Simulation summary

crystal; system; method; remark; average bond length d_avg of O coordinated to 4 metal atoms at the surface with lower E_vac [Å]; avg. O Bader charge (bound to 4 cations, lower-E_vac face) [e]; average bond length d of OH with 3 cation neighbors on the lower-vacuum-level side [Å]; mean q_Bader of OH bound to 3 cations (face with lower E_vac) [e]; average bond length of 1-fold cation-coordinated H2O at the termination with the lower vacuum level [Å]; avg. Bader charge of 1-fold cation-coordinated H2O on the slab face with lower E_vac [e]
free-standing (101) slab of tetragonal (P42/nmc) Hf0.5Zr0.5O2 with 5 cation layers; hkl relative to a 3.6 Å × 3.6 Å × 5.2 Å cell, alternating Hf and Zr cation planes, each surface covered with 3 HCl per 45 Å² cell; r²SCAN+rVV10; "not checked against measurements; it may have no barrier to the lower form; sensitive to the arrangement of H; only metastable"; 2.19; -1.32; 2.27; -0.70; 2.24; 0.01